Simulation summary

[HSE06@PBE] NbTaNaKO6 [Pmmm]: calculated E_gap = 3.66 eV